Calculated properties

According to PBEsol, a (110)-oriented slab of Co (≈9 Å thick, Co → Cu substitution at the outermost Co sites) has a net spin moment of 1.1 μ_B/atom.